Simulation summary

| Formula | Symmetry | Case | Functional | Remark | Result |
|---|---|---|---|---|---|
| Te2P2Se | R-3m | - | SCAN | doubtful: the gap is so narrow that the bands may be inverted | directional harmonic mean hole mass ⟨1/mh*⟩⁻¹ 0.216 m0 |
| orthorhombic VWRhPd | Pmmm | - | MACE-MPA-0 (machine-learned potential) | - | E_form -0.2 eV per atom |
| rhombohedral Zr₂Pt₂GeSi | R3m | - | B3PW91 | - | calculated lowest direct bandgap 2.571 eV |
| tetragonal Sr₄TeSe₃ | P4/mmm | - | GGA-PBEsol | - | elastic stiffness constant C13 13.31 GPa; elastic stiffness constant C33 100.5 GPa; elastic stiffness constant C44 19.15 GPa; VRH Poisson's ratio 0.237; longitudinal wave speed cL in a polycrystal 4.058 km/s; aggregate shear-wave velocity VS 2.381 km/s |
| cubic NiSn₂ | Fm-3m | - | HSE | - | min. optical phonon freq. at Γ (imag. as negative) 147.4 cm⁻¹ |
| rhombohedral SrAg₆F₈ | R-3 | uniaxial ε_[1-100] = +3%, ε⊥ = 0 | GGA-PBEsol | without LO-TO splitting | top zone-centre optical mode 343 cm⁻¹ |
| GePtO4 | I41md | - | WC | - | atomic volume 10 Å³ per atom |
| cubic CuZn₃Te₄ | P-43m | +2% equibiaxial strain in (110) | HSE | doubtful: the k-mesh, or the interpolation on it, may be too coarse | density of electronic states g(E) within roughly 0.2 eV on either side of the Fermi level 0.399 states/eV per atom |
| BaCuPF | P4/nmm | - | HSE | - | bulk modulus B 63 GPa |
| tetragonal MgBeHg₂Te₄ | I-42m | - | r2SCANh | - | calculated band-gap energy 1.5 eV |
| trigonal CaIrRhO₆ | P312 | - | HSE | doubtful | atomic volume 13 Å³ per atom |
| B20 CoGe | P2₁3 | - | GGA-PBEsol | - | E_form -0.3 eV per atom |